Simulation summary

Crystal & Symmetry & Case & Method & Remark & Result \\
\hline
tetragonal MgLiPSe4 & I-4, No. 82 & - & HSE06 & - & calculated E_g^dir 3.01 eV; calculated E_gap with SO coupling 2.65 eV \\
Mg5Pd4Pt & P4/mmm & - & r²SCAN & elastically unstable & calculated density 7.88 g/cm³ \\
tetragonal NbFr2IBr5 & I4mm, No. 107 & - & r²SCAN+rVV10 & - & in-plane electron effective mass m*_ab 1.7 m₀; conduction-band effective mass along c 4.8 m₀ \\
K4U5O15(TeO3)2 & P-1 & - & r²SCAN & - & C45 5.5 GPa; C46 6.8 GPa; C56 5.3 GPa \\
monoclinic HfAg3F9 & Cc, No. 9 & - & r²SCAN & - & calculated E_g^dir 0.56 eV; calculated E_gap with SO coupling 0.41 eV \\
orthorhombic Cu2AgTlBr4 & I222, No. 23 & - & r²SCAN+rVV10 shifted to the HSE06 gap & - & direct absorption edge (α = 1 μm⁻¹) 3.78 eV; calculated E_onset − E_g 0.46 eV; direct absorption edge (α = 10 μm⁻¹) 3.99 eV; direct contribution to the absorption coefficient at 589 nm 0.00 per μm; ideal solar conversion efficiency of a 0.5 micron thick PV cell without phonon-assisted absorption 0.3 % \\
monoclinic SnNiLa2O6 & P21/c, No. 14 & - & r²SCAN+U & - & C46 3.6 GPa \\
orthorhombic Bi2CdBaKCs & Pmc21, No. 26 & - & r²SCAN+rVV10 & - & 4d-projected electron count per Cd site in the occupied bands 10; occupied Cd 4d band center relative to the Fermi level -8.69 eV; 6s-projected electron count per Bi site in the occupied bands 1.8; occupied Bi 6s band center relative to the Fermi level -9.99 eV; 6p-projected electron count per Bi site in the occupied bands 4.7; occupied Bi 6p band center relative to the Fermi level -1.20 eV \\
tetragonal TaLuO4 & I41/a, No. 88 & - & r²SCAN & - & average Bader volume of Lu 11.3 Å³; average Bader volume of Ta 9.7 Å³; average Bader volume of O 12.5 Å³ \\
CsFeMo2O8 & P-3 & - & r²SCAN+U shifted to the HSE06 gap & - & direct absorption edge (α = 1 μm⁻¹) 4.09 eV; calculated E_onset − E_g 0.13 eV; direct absorption edge (α = 10 μm⁻¹) 4.42 eV; direct contribution to the absorption coefficient at 589 nm 0.00 per μm; ideal solar conversion efficiency of a 0.5 micron thick PV cell without phonon-assisted absorption 0.0 % \\
cubic Mg4P6N12Se & I-43m, No. 217 & - & HSE06 & - & calculated band gap E_g 6.3 eV \\
NaAlF5 & C2/c & - & r²SCAN & - & Al–F nearest-neighbor distance 1.77 Å; Na–F nearest-neighbor distance 2.25 Å \\
monoclinic La6SbSe5 & C2/m, No. 12 & antimony-121 Mössbauer spectra & r²SCAN+rVV10 & - & Sb Mössbauer shift δ (w.r.t. InSb) 1.23 mm/s; signed quadrupole coupling constant (QCC) of Sb 0.17 mm/s; Sb-site V_zz -0.39 ×10²¹ V/m²; quadrupole asymmetry parameter for antimony 0.11 \\
hexagonal AlZnGd3S7 & P63, No. 173 & - & HSE06 & - & calculated E_g^dir 3.31 eV \\
monoclinic PtNi2F8 & C2/m, No. 12 & - & r²SCAN+U & - & C11 149 GPa; C12 42.5 GPa; C13 55.4 GPa; C22 172 GPa; C23 53.5 GPa; C33 143 GPa \\
orthorhombic AlZnNb & Imma, No. 74 & - & r²SCAN & - & Zn NQCC (absolute value) 4.00 MHz; highest nuclear quadrupole resonance frequency of zinc 1.14 MHz; Al-site V_zz 0.67 ×10²¹ V/m²; quadrupole asymmetry parameter for aluminum 0.03; Al NQCC (absolute value) 2.37 MHz; highest nuclear quadrupole resonance frequency of aluminum 0.712 MHz \\